First-principles data

Q: What does r²SCAN give for ZnGa6Sn [P4/mmm, tetragonal]?
A: The optical absorption per unit volume of a small spherical particle in water between 400 and 700 nm is 2.2 μm²/μm³ and the optical absorption per unit volume of a small spherical particle in water between 700 and 1350 nm is 0.72 μm²/μm³.

Q: What does r²SCAN+U give for Ca2CrRuO6 [C2/m, monoclinic]?
A: The modulus of rigidity (G) is 78.8 GPa, the Young modulus is 207 GPa, the Poisson's ratio ν is 0.31, the ρ_calc is 4.93 g/cc, the bulk modulus of elasticity is 184 GPa and the A^U is 0.90.

Task: estimate the r²SCAN result for Cr3FeP4 [Pm, monoclinic].
Answer: Cr 3d orbital occupancy per atom 5.1, Cr 3d-band center vs. EF (occupied states) -2.49 eV, Fe 3d orbital occupancy per atom 7.0, Fe 3d-band center vs. EF (occupied states) -1.95 eV, P 3p orbital occupancy per atom 3.6 and P 3p-band center vs. EF (occupied states) -4.26 eV

Task: estimate the r²SCAN+rVV10 result for PdPtSe4 [C2/m, monoclinic].
Answer: modulus of rigidity (G) 31.3 GPa, Young modulus 79.4 GPa, Poisson's ratio ν 0.27, ρ_calc 8.40 g/cc, bulk modulus of elasticity 42.5 GPa and A^U 3.4

Q: What does r²SCAN give for Na2P3 [Fmmm, orthorhombic]?
A: The closest P–P contact distance is 2.16 angstrom and the shortest Na–P bond length is 3.07 angstrom.

Task: estimate the r²SCAN result for YAg2ScS4 [P2/m, monoclinic].
Answer: volume 20.5 Å^3/atom

Q: What does r²SCAN give for Sc2ZnIn2 [Amm2]?
A: The mean imaginary dielectric constant ε₂ due to interband transitions at wavelengths of 800 to 2500 nm is 26.

Task: estimate the r²SCAN result for Ti4MnN2 [Cmcm].
Answer: electric field gradient Vzz at Mn 2.62 ×10²¹ V/m², ηQ(Mn) 0.69, absolute value of the nuclear quadrupole coupling constant of manganese 20.9 MHz, max. NQR freq. (Mn) 5.81 MHz, electric field gradient Vzz at N 0.30 ×10²¹ V/m² and ηQ(N) 0.87